Calculated properties

tetragonal PtCrSbO6 (P4_2nm)
functional: r2SCAN+U
theoretical E_gap: 1.5 eV

rhombohedral Ta2Cr2C3(10-14) slab (R-3m)
functional: r2SCAN
surface energy per unit area: 2.1 J/m2

hexagonal Ti2SnN (P6_3/mmc)
functional: r2SCAN, with independent particles
extinction coefficient κ of the film at a wavelength of 365 nm: 2.28
index of refraction of the film at 365 nm: 2.79

rhombohedral Bi6MoO12 (R-3)
functional: r2SCAN
magnetization M: 0.0 Bohr magnetons per atom

β-diniobium nitride(10-10) slab
functional: r2SCAN
work function Φ: 3.2 eV

triclinic Na3CoO3 (P-1)
functional: r2SCAN
K_0: 56 GPa

orthorhombic ZnCrN2 (Pna2_1)
functional: r2SCAN
largest atomic magnetic moment: 1.70 μB
spontaneous magnetization: 0.52 T
modulus of the electron spin polarization P(E_F): 100 %
magnetic energy difference ΔE = E_other − E_FM (lowest-energy other order): 52 meV per magnetic atom

hexagonal yttrium phosphate
functional: r2SCAN
theoretical density: 3.59 g/cm³
formation energy with respect to competing phases: 48 meV atom⁻¹
cohesive energy per atom: 6.38 eV atom⁻¹
experiment: YPO4 (xenotime (zircon type), I41/amd): density 4.307 g/cm³ (299 K, X-ray diffraction)

hexagonal Mg2Sn3O8 (P6_3mc)
functional: evGW0
theoretical E_gap: 5.0 eV

rhombohedral HoRh3Si7 (R-3c)
functional: r2SCAN+rVV10
remark: 4f moments left out
magnetization M: 0.0 Bohr magnetons per atom

tetragonal ordered In0.5Ga0.5Bi (P-4m2)
functional: PBEsol
magnetization M: 0.0 Bohr magnetons per atom

hexagonal Nb2AlB6 (P6/mmm)
functional: r2SCAN+rVV10
heat of formation: -0.5 eV atom⁻¹

rhombohedral CuTl2P(0001) slab (R3m)
functional: r2SCAN+rVV10
surface energy per unit area: 0.2 J/m2

tetragonal Sc4CoNi2 (I4/mmm), NSP calculation
functional: r2SCAN
theoretical density: 5.00 g/cm³
cohesive energy per atom: 4.62 eV atom⁻¹
electronic DOS g(E_F): 0.785 per eV per atom

hexagonal Sc2ZnN (P6_3/mmc)
functional: r2SCAN, with independent particles
extinction coefficient κ of the film at a wavelength of 365 nm: 1.44
index of refraction of the film at 365 nm: 2.32

orthorhombic Ti3CO2 (Fddd)
functional: r2SCAN+DMFT at 600 K with no U on the anions
DMFT optical spectral weight below 0.5 eV relative to band theory: 96 %
light transmittance τ_v (metal film, thickness 10 nm, DMFT): 44 %
DMFT solar absorptance of a flat surface: 35.5 %
absorption coefficient at a wavelength of 5000 nm from dynamical mean-field theory: 33.3 per μm
reflectivity at 5000 nm (DMFT): 88 %
paramagnetic gap from the DMFT optics calculation: 0.0 eV

rhombohedral ScSb3Te6 (R-3m)
functional: r2SCAN+rVV10
shear modulus μ: 19 GPa
modulus of elasticity: 47 GPa

ZnAlON (Pca21)
functional: HSEsol
magnetization M: 0.0 Bohr magnetons per atom

orthorhombic barium monosilicide (Cmcm)
functional: G₀W₀@r2SCAN
inelastic lifetime τ of 2 eV electrons in the G0W0 approximation: 3.48 fs
electron IMFP at 2 eV (G0W0): 2.2 nm
electron IMFP at 5 eV (G0W0): 0.8 nm
inelastic lifetime τ of 2 eV holes in the G0W0 approximation: 4.5 fs
hole λ_inel (2 eV, G₀W₀): 1.4 nm

monoclinic silver titanate (C2/c)
functional: TASK
theoretical energy difference ΔE_g between the smallest direct and fundamental band gaps in TASK: 0.05 eV

triclinic ZnNi9O10 (P-1)
functional: Meep, on r2SCAN+U with the gap of HSE06
wire grid polarizer contrast ratio at 248 nm: 8.7 dB
transmittance of the wire-grid polariser at a wavelength of 248 nm: 61 %

cubic BAs (F-43m)
functional: HSEsol
theoretical E_gap: 1.8 eV
experiment: band gap 1.82 eV (zincblende)

tetragonal TaV4Sb4 (I4/m)
functional: r2SCAN+rVV10
theoretical density: 8.26 g/cm³
formation energy with respect to competing phases: 37 meV atom⁻¹
cohesive energy per atom: 4.59 eV atom⁻¹
electronic DOS g(E_F): 0.43 per eV per atom

AgV2O6 (P-1)
functional: Boltzmann equation in r2SCAN
remark: without scattering by spins
r2SCAN anisotropy ratio (max/min) of the lattice thermal conductivity κ_L at 300 K: 2.13
lattice thermal conductivity along the least conductive direction at 300 K (r2SCAN): 3.46 W m-1 K-1
average κ_L at 300 K (BTE, r2SCAN): 5.56 W m-1 K-1